crystal	symmetry	case	method	remark	result	lab value
Au2S	Pn-3m	-	optB88-vdW	-	calculated smallest valence-to-conduction band gap at the same k-point 1.994 eV	-
alpha-Li2O	-	+2.4% biaxial strain in the (111) plane	HSE06@PBE	-	calculated smallest valence-to-conduction band gap at the same k-point 6.751 eV	-
CuInO2	No. 166	on the lattice of LaCuO2	DFT (PBEsol)	doubtful	average DOS within approximately ±0.2 eV of the Fermi level 0.240 states/eV per atom	-
magnesite (CMgO3)	-	at 6 GPa	DFT (PBEsol)	-	length of lattice vector a 4.597 Å; c-axis length 14.49 Å; mass per unit volume 3.167 g/cm3; mean NN distance 1.442 Å; minimum first-shell distance around C 1.288 Å; longest C–neighbour distance in the first coordination sphere 1.288 Å	CMgO3 (magnesite, R-3c) at ambient pressure: a = 4.633, c = 15.016 Å (synthetic), density 3.037 g/cm³